First-principles data

- gallium(III) antimonide (F-43m), PKA on the Sb sublattice, single 15.7 eV recoil event in a 144-atom cell at 0 K, 4-fold Ga coordination, launched ~3° from [110] and 33° from the vector to a bonded neighbour, initial line of flight passing 0.2 Å from the Sb atom 4.3 Å ahead: r2SCAN molecular dynamics recoil atom displacement after 7.47 fs 0.37 Å, recoil atom displacement after 12.12 fs 0.59 Å, recoil atom displacement after 17 fs 0.81 Å, recoil atom displacement after 25.07 fs 1.14 Å, recoil atom displacement after 34.29 fs 1.46 Å, recoil atom displacement after 50.88 fs 1.96 Å